[RPBE on rescaled r2SCAN geometries] CuAl2 (#140), freestanding 1.48-nm-diameter nanowire oriented along the [110] direction, 102 atoms per unit cell, composition Al68Cu34: N(EF) = 0.472 states/(eV atom)
[rev-vdW-DF2] SiH3 adsorbed on the clean Si-Co-Si-terminated CoSi2(111) surface, associative (non-dissociative) adsorption at 0.91 nm⁻² (remark: not checked against measurements): energy of adsorption, negative when adsorption is favorable = -2.54 eV
[HSE] the (031) twin boundary in monoclinic HfO2 (remark: not checked against measurements): σGB (grain boundary energy) = 1.626 J m-2
[HSE] wurtzite CdS (#186), point defect Mo(i), μi = μi(pure element) for every species (remark: a lower state may be missing; a hybrid suits this metal reservoir poorly; not checked against measurements): formation energy (EF = Eg/2) = 2.50 eV, ground-state defect charge for EF − EV = Eg/2 = 3 e, formation energy E_f of the defect with charge +3 for a Fermi level at the top of the valence band = -0.84 eV, formation energy E_f of the defect with charge +2 for a Fermi level at the top of the valence band = 0.36 eV, formation energy E_f of the defect with charge +1 for a Fermi level at the top of the valence band = 2.23 eV, formation energy E_f of the defect with charge 0 for a Fermi level at the top of the valence band = 4.44 eV